First-principles data

| Formula | Space group | Case | Functional | Remark | Result |
|---|---|---|---|---|---|
| Hf₃VRh₄ | No. 139 | in the unit cell of Nb₃VRh₄ | r2SCAN | doubtful | highest spin moment of any atom 1.977 Bohr magnetons |
| CuCr₅Se₈ | No. 216 | +2.4% biaxial strain parallel to (001), zero out-of-plane strain | HSE06 | - | calculated electronic band gap 0.00 eV |
| Ni₆Mn₅Fe | No. 12 | - | r2SCAN | doubtful: it relaxed to a cell whose proportions differ from the given one's by over 8% | net magnetic moment μ 2.23 μB/atom |
| tetragonal LaVO4 | I41/amd | -2% uniaxial strain along [100] | SOGGA | - | E_strain 3.717 meV per atom; stress along the uniaxial loading direction (positive for tension) -3.850 GPa |